{"formula": "CaPd2PSi", "sg": "I4mm", "xc": "PBEsol+DMFT", "long-time d-shell moment in the paramagnet (maximum over sites) [μB]": 0.022, "largest instantaneous d-shell magnetic moment [μB]": 0.702, "m*/m_band": 1.014}
{"formula": "Mn2PtGe", "sg": "P4/mmm", "case": "-3.6% uniaxial strain along [100]", "xc": "PBEsol+DMFT", "long-time d-shell moment in the paramagnet (maximum over sites) [μB]": 3.510, "largest instantaneous d-shell magnetic moment [μB]": 3.674}
{"formula": "TiGa2Al", "sg": "I-4m2, #119", "case": "fixed ZrGa2Al cell", "xc": "PBEsol+DMFT", "long-time d-shell moment in the paramagnet (maximum over sites) [μB]": 0.119, "largest instantaneous d-shell magnetic moment [μB]": 1.659, "m*/m_band": 1.145}
{"formula": "Ti4In3", "sg": "P6/mmm, #191", "xc": "PBEsol+DMFT", "long-time d-shell moment in the paramagnet (maximum over sites) [μB]": 0.162, "largest instantaneous d-shell magnetic moment [μB]": 1.691, "m*/m_band": 1.227}